Computed values

According to r²SCAN+rVV10, the reaction Hf(NMe2)4 → C8H23HfN4* + H* (by C-H scission; Hf(NMe2)4 = tetrakis(dimethylamido)hafnium) at a full inhibitor layer of ethanol (bound by EtOH → C2H5O* + ½ H2; 5.9 per nm²) on bare Mo(110) (1.54 nm² cell) (remark: an unconfirmed saddle) has a Bader charge of the reacting Mo atom at the transition state of 0.29 e, a Bader charge of the reacting C atom at the transition state of 0.21 e and a Bader charge of the reacting H atom at the transition state of -0.21 e.